DFT results

According to ωB97X-D3(BJ), the gas-phase protolysis TaH3Cp2 + PH3 → TaH2(PH2)Cp2 + H2 has a Ta-P distance (new bond in the first product) of 2.56 Å, a Ta-P Mayer bond order (new bond in the first product) of 1.05, a Hirshfeld charge on the Ta in the first product of 0.29 e, a H-H distance (new bond in the second product) of 0.76 Å and a H-H Mayer bond order (new bond in the second product) of 1.00.